compound  case  theory  remark  energy of removal at the most favourable site found, using surface ligands where any are needed [eV]
initially bare TiN(111), ending in Ti, after replacing 3.2 N per nm² by 3 Cl each  removal of one surface atom as Ti(g), 0.93 nm² supercell  r2SCAN+rVV10  not checked against measurements; an upper bound; r2SCAN+rVV10's magnetism here may be an artefact  6.56
clean Al(100) surface after uptake of 9.4 F atoms/nm²  removal of one surface atom as AlF(g), 1.27 nm² supercell  r2SCAN+rVV10  not checked against measurements; a rebuilt layer, which a real surface needn't reach; an upper bound  2.88
4H-SiC(0001), with one H on each top Si atom, after adsorbing 12.2 H per nm²  removal of one surface atom as SiH3(g), 0.98 nm² cell  rev-vdW-DF2//r2SCAN+rVV10  not checked against measurements; a rebuilt layer, which a real surface needn't reach; an upper bound; on the hexagonally stacked one of this polytype's two terraces  3.23
rearranged form of amorphous InGaZnO4 with OH, after adsorbing 6.9 HF per nm²  removal of one surface atom as InF3(g), 1.16 nm² cell  HSE06//r2SCAN+rVV10  not checked against measurements; a rebuilt layer, which a real surface needn't reach; an upper bound; one patch of a glass that a learned potential made  4.50
Si(111) with a full top-site Cl termination (one Cl per top Si atom) after adsorbing 6.9 Cl per nm²  removal of one surface atom as SiCl3(g), 1.15 nm² supercell  RPBE//r2SCAN+rVV10  not checked against measurements; a rebuilt layer, which a real surface needn't reach; an upper bound  0.70
clean InP(110) surface after uptake of 2.7 H atoms/nm²  removal of one surface atom as InH3(g), 1.47 nm² supercell  HSE06//r2SCAN+rVV10  not checked against measurements; an upper bound  3.69
clean Cu(110) surface after uptake of 5.6 H atoms/nm²  removal of one surface atom as Cu(g), 0.72 nm² supercell  RPBE//r2SCAN+rVV10  not checked against measurements; an upper bound  3.21
initially bare Si0.5Ge0.5(100), with buckled dimers (p(2×2)), after adsorbing 6.5 F per nm²  removal of one surface atom as GeF4(g), 1.23 nm² cell  rev-vdW-DF2//r2SCAN+rVV10  not checked against measurements; a rebuilt layer, which a real surface needn't reach; an upper bound; one random arrangement of the alloy  5.85
rearranged fluorinated m-HfO₂(1̄11) with surface F, after 0.8 O/nm² are each replaced by 2 F  removal of one surface atom as HfF4(g), 1.31 nm² supercell  r2SCAN+rVV10  not checked against measurements; a rebuilt layer, which a real surface needn't reach; an upper bound  2.74
α-SiO₂(0001) (quartz, bare siloxane termination + 7.0 adsorbed HBr per nm²)  removal of one surface atom as H2O(g), 1.44 nm² supercell  rev-vdW-DF2//r2SCAN+rVV10  not checked against measurements; a rebuilt layer, which a real surface needn't reach; an upper bound  0.59
one-layer-thick MoS₂ with 2.9 × 10¹⁴ S atoms/cm² each replaced by 2 O  removal of one surface atom as SO2(g), 1.40 nm² supercell  RPBE//r2SCAN+rVV10  not checked against measurements; a rebuilt layer, which a real surface needn't reach; an upper bound; this coverage is unstable against its neighbours, or a lower structure was missed  -1.08
initially bare Mo(100), after adsorbing 15.2 S per nm²  removal of one surface atom as Mo(g), 0.79 nm² cell  RPBE//r2SCAN+rVV10  not checked against measurements; a rebuilt layer, which a real surface needn't reach; an upper bound; r2SCAN+rVV10's magnetism here may be an artefact  6.56
initially bare ZrO₂(1̄11) (monoclinic phase) + 3.0 HF/nm² adsorbed  removal of one surface atom as H2O(g), 1.33 nm² supercell  rev-vdW-DF2//r2SCAN+rVV10  not checked against measurements; a rebuilt layer, which a real surface needn't reach; an upper bound  1.15
initially bare bixbyite Y₂O₃(111) surface at an adsorbed HF coverage of 6.2 nm⁻²  removal of one surface atom as YF3(g), 1.94 nm² supercell  RPBE//r2SCAN+rVV10  not checked against measurements; a rebuilt layer, which a real surface needn't reach; an upper bound  4.04
clean Ag(111) surface after uptake of 6.9 I atoms/nm²  removal of one surface atom as Ag(g), 0.86 nm² supercell  rev-vdW-DF2//r2SCAN+rVV10  not checked against measurements; a rebuilt layer, which a real surface needn't reach; an upper bound  2.92
clean Ru(0001) surface after uptake of 7.9 Br atoms/nm²  removal of one surface atom as RuBr(g), 0.76 nm² supercell  r2SCAN+rVV10  not checked against measurements; an upper bound  6.90
initially bare wurtzite ZnO(101̄0) slab with 8.9 adsorbed HBr per nm²  removal of one surface atom as ZnBr2(g), 1.34 nm² supercell  r2SCAN+rVV10  not checked against measurements; a rebuilt layer, which a real surface needn't reach; an upper bound  2.34
initially unpassivated, dimerized germanium (100) in the buckled p(2×2) structure, after adsorbing 6.3 nitrogen atoms per nm²  removal of one surface atom as Ge(g), 1.28 nm² supercell  rev-vdW-DF2//r2SCAN+rVV10  not checked against measurements; a rebuilt layer, which a real surface needn't reach; an upper bound  5.10
AlN(10-10), with one OH on each top Al and one H on each top N, after adsorbing 6.5 HF per nm²  removal of one surface atom as AlF3(g), 0.93 nm² supercell  rev-vdW-DF2//r2SCAN+rVV10  not checked against measurements; a rebuilt layer, which a real surface needn't reach; an upper bound; the starting surface has a lower form  3.52